CeLaCo2Si2 (P4mm) (+1% biaxial strain in the (001) plane) was studied in DFT (PBEsol), where its strain perpendicular to the (001) plane equals -1.144 %.